crystal	symmetry	method	result
Y2CoSe	Cmcm	DFT (r2SCAN)	Y 4d projected DOS at the Fermi level (states/eV per Y atom) 0.51; Co 3d projected DOS at the Fermi level (states/eV per Co atom) 0.33; Se 4p projected DOS at the Fermi level (states/eV per Se atom) 0.052
Zr6MoAu	I4/mmm	DFT (r2SCAN)	Zr 4d projected DOS at the Fermi level (states/eV per Zr atom) 0.90; Mo 4d projected DOS at the Fermi level (states/eV per Mo atom) 0.82; Au 5d projected DOS at the Fermi level (states/eV per Au atom) 0.14
YNiTe2	P2/m	r2SCAN+rVV10	Y 4d projected DOS at the Fermi level (states/eV per Y atom) 0.22; Ni 3d projected DOS at the Fermi level (states/eV per Ni atom) 0.83; Te 5s projected DOS at the Fermi level (states/eV per Te atom) 0.014; Te 5p projected DOS at the Fermi level (states/eV per Te atom) 0.27
Sr2GaSbAs	P21/m	r2SCAN+rVV10	Sr 4d projected DOS at the Fermi level (states/eV per Sr atom) 0.38; Ga 4s projected DOS at the Fermi level (states/eV per Ga atom) 0.13; Ga 4p projected DOS at the Fermi level (states/eV per Ga atom) 0.50; Sb 5s projected DOS at the Fermi level (states/eV per Sb atom) 0.052; Sb 5p projected DOS at the Fermi level (states/eV per Sb atom) 0.32; As 4s projected DOS at the Fermi level (states/eV per As atom) 0.007
Hf3Fe2Au	P4/mmm	DFT (r2SCAN)	Hf 5d projected DOS at the Fermi level (states/eV per Hf atom) 0.51; Fe 3d projected DOS at the Fermi level (states/eV per Fe atom) 0.46; Au 5d projected DOS at the Fermi level (states/eV per Au atom) 0.13
Sr3PdAg	P21/c	DFT (r2SCAN)	Sr 4d projected DOS at the Fermi level (states/eV per Sr atom) 0.59; Pd 4d projected DOS at the Fermi level (states/eV per Pd atom) 0.088; Ag 4d projected DOS at the Fermi level (states/eV per Ag atom) 0.024
Sr2Ir3InSn4	P-4m2	DFT (r2SCAN)	Sr 4d projected DOS at the Fermi level (states/eV per Sr atom) 0.48; Ir 5d projected DOS at the Fermi level (states/eV per Ir atom) 0.79; In 5s projected DOS at the Fermi level (states/eV per In atom) 0.047; In 5p projected DOS at the Fermi level (states/eV per In atom) 0.24; Sn 5s projected DOS at the Fermi level (states/eV per Sn atom) 0.036; Sn 5p projected DOS at the Fermi level (states/eV per Sn atom) 0.46
HfTaFe2	Fm-3m	DFT (r2SCAN)	Hf 5d projected DOS at the Fermi level (states/eV per Hf atom) 0.45; Ta 5d projected DOS at the Fermi level (states/eV per Ta atom) 0.54; Fe 3d projected DOS at the Fermi level (states/eV per Fe atom) 0.47
Fe6CoRu	R-3m	DFT (r2SCAN)	Fe 3d projected DOS at the Fermi level (states/eV per Fe atom) 0.41; Co 3d projected DOS at the Fermi level (states/eV per Co atom) 0.23; Ru 4d projected DOS at the Fermi level (states/eV per Ru atom) 0.62
SrPtCu	Imma	DFT (r2SCAN)	Sr 4d projected DOS at the Fermi level (states/eV per Sr atom) 0.24; Pt 5d projected DOS at the Fermi level (states/eV per Pt atom) 0.099; Cu 3d projected DOS at the Fermi level (states/eV per Cu atom) 0.048
Sr2Pt7ZnP3	I-4m2	DFT (r2SCAN)	Sr 4d projected DOS at the Fermi level (states/eV per Sr atom) 0.18; Pt 5d projected DOS at the Fermi level (states/eV per Pt atom) 0.40; Zn 3d projected DOS at the Fermi level (states/eV per Zn atom) 0.006; P 3p projected DOS at the Fermi level (states/eV per P atom) 0.44
Sc2Pt4ZnSi3	P-4m2	DFT (r2SCAN)	Sc 3d projected DOS at the Fermi level (states/eV per Sc atom) 0.90; Pt 5d projected DOS at the Fermi level (states/eV per Pt atom) 0.47; Zn 3d projected DOS at the Fermi level (states/eV per Zn atom) 0.017; Si 3p projected DOS at the Fermi level (states/eV per Si atom) 0.40
HfPt8	I4/mmm	DFT (r2SCAN)	Hf 5d projected DOS at the Fermi level (states/eV per Hf atom) 0.14; Pt 5d projected DOS at the Fermi level (states/eV per Pt atom) 0.96
SrLa2Pd9	R-3m	DFT (r2SCAN)	Sr 4d projected DOS at the Fermi level (states/eV per Sr atom) 0.22; La 5d projected DOS at the Fermi level (states/eV per La atom) 0.36; La 4f projected DOS at the Fermi level (states/eV per La atom) 0.028; Pd 4d projected DOS at the Fermi level (states/eV per Pd atom) 0.26
Y2Pt2Al	Immm	DFT (r2SCAN)	Y 4d projected DOS at the Fermi level (states/eV per Y atom) 0.78; Pt 5d projected DOS at the Fermi level (states/eV per Pt atom) 0.18; Al 3p projected DOS at the Fermi level (states/eV per Al atom) 0.61
Sc5InGa4	P4/mmm	DFT (r2SCAN)	Sc 3d projected DOS at the Fermi level (states/eV per Sc atom) 0.54; In 5s projected DOS at the Fermi level (states/eV per In atom) 0.033; In 5p projected DOS at the Fermi level (states/eV per In atom) 0.15; Ga 4s projected DOS at the Fermi level (states/eV per Ga atom) 0.047; Ga 4p projected DOS at the Fermi level (states/eV per Ga atom) 0.13
FePt5Ga2	Cmmm	DFT (r2SCAN)	Fe 3d projected DOS at the Fermi level (states/eV per Fe atom) 0.63; Pt 5d projected DOS at the Fermi level (states/eV per Pt atom) 0.22; Ga 4s projected DOS at the Fermi level (states/eV per Ga atom) 0.041; Ga 4p projected DOS at the Fermi level (states/eV per Ga atom) 0.086
YCoGa5	P4/mmm	DFT (r2SCAN)	Y 4d projected DOS at the Fermi level (states/eV per Y atom) 0.30; Co 3d projected DOS at the Fermi level (states/eV per Co atom) 0.51; Ga 4s projected DOS at the Fermi level (states/eV per Ga atom) 0.032; Ga 4p projected DOS at the Fermi level (states/eV per Ga atom) 0.16
Y11Zn4Al9	Cmmm	DFT (r2SCAN)	Y 4d projected DOS at the Fermi level (states/eV per Y atom) 0.77; Zn 3d projected DOS at the Fermi level (states/eV per Zn atom) 0.019; Al 3p projected DOS at the Fermi level (states/eV per Al atom) 0.22
HfTi2Ni4As4	Pm	DFT (r2SCAN)	Hf 5d projected DOS at the Fermi level (states/eV per Hf atom) 0.24; Ti 3d projected DOS at the Fermi level (states/eV per Ti atom) 0.53; Ni 3d projected DOS at the Fermi level (states/eV per Ni atom) 0.20; As 4s projected DOS at the Fermi level (states/eV per As atom) 0.006; As 4p projected DOS at the Fermi level (states/eV per As atom) 0.066
Au14ZnIn	P4/mmm	DFT (r2SCAN)	Au 5d projected DOS at the Fermi level (states/eV per Au atom) 0.10; Zn 3d projected DOS at the Fermi level (states/eV per Zn atom) 0.004; In 5s projected DOS at the Fermi level (states/eV per In atom) 0.11; In 5p projected DOS at the Fermi level (states/eV per In atom) 0.48
Cr19S30	P-1	DFT (r2SCAN)	Cr 3d projected DOS at the Fermi level (states/eV per Cr atom) 0.25; S 3p projected DOS at the Fermi level (states/eV per S atom) 0.29
MnPd3In2	Cmmm	DFT (r2SCAN)	Mn 3d projected DOS at the Fermi level (states/eV per Mn atom) 0.19; Pd 4d projected DOS at the Fermi level (states/eV per Pd atom) 0.19; In 5s projected DOS at the Fermi level (states/eV per In atom) 0.071; In 5p projected DOS at the Fermi level (states/eV per In atom) 0.33
LiRuO2	Pnnm	DFT (r2SCAN)	Ru 4d projected DOS at the Fermi level (states/eV per Ru atom) 1.08; O 2p projected DOS at the Fermi level (states/eV per O atom) 0.21